formula; space group; functional; interband ε2 averaged over 800–2500 nm
Hf3Ru4Ge; Pmmm; r2SCAN; 25
TiWB₃; No. 63; r2SCAN; 43
Rh₅B₂; No. 15; r2SCAN; 77
Ti₃Si₂; No. 127; r2SCAN; 29
Sc₈AsTe₄Se₃; No. 166; r2SCAN; 15
LaRhAuSi₂; No. 119; r2SCAN; 31
YZrNbN₃; No. 11; r2SCAN; 17
Cu₈Ag; No. 71; r2SCAN; 4.6
Y3Pd12In; P4/mmm; r2SCAN; 22
Ba₃In₂Ga₂; No. 12; r2SCAN; 22
YAg₂Au₈; No. 12; r2SCAN; 55
CaRhAs₂; No. 129; r2SCAN; 26
EuFeOSe; No. 129; r2SCAN; 4.6
V2Fe3Si; P63/mmc; r2SCAN; 51
Tb₂ReC₂; No. 62; r2SCAN; 20
Sc₄ZrCo₅; No. 123; r2SCAN; 17
Zr2Ag2GeSiAs2; P-4m2; r2SCAN; 23
Mn₃Rh₄Ge; No. 139; r2SCAN; 28
YMn₃B₂; No. 191; r2SCAN; 28
Hf3Pd2Si4; C2/m; r2SCAN; 35
SrCa2Ge4; Immm; r2SCAN; 15
Ti₂Cu₃Al₃; No. 47; r2SCAN; 34
PdAsS; No. 31; r2SCAN; 20
Sc5Co4In; P4/mmm; r2SCAN; 22
Ta2NiGe; P-1; r2SCAN; 38
Hf₃Ir₃GaGe₂; No. 189; r2SCAN; 18
Nb4MoSn2Si; I4/mcm; r2SCAN; 44
ScPtGe; P63mc; r2SCAN; 14
Ti₄Co₅Al; No. 123; r2SCAN; 18
RhCu₆Zn; No. 187; r2SCAN; 54
Zr₃Pt₂AuAl₃; No. 189; r2SCAN; 33
Ti₄IrZn; No. 123; r2SCAN; 30